DFT results

- ordered CdTe0.75Se0.25 [#25]: r2SCAN+rVV10 with the gap of HSE06, with independent particles film's extinction coefficient k at 365 nm 0.84, film's refractive index n at 365 nm 3.26
- layered LiNbO2: r2SCAN with independent particles and HSE06's gap, where absorption reaches 1 per μm photon energy at which absorption reaches 1 per μm 2.41 eV
- Y6Cu11O24 [#2]: r2SCAN+U (remark: the magnetic order is undecided) net moment 0.0 μB per atom
- K2CdSnTe4 [#82]: r²SCAN volume 40 Å³ per atom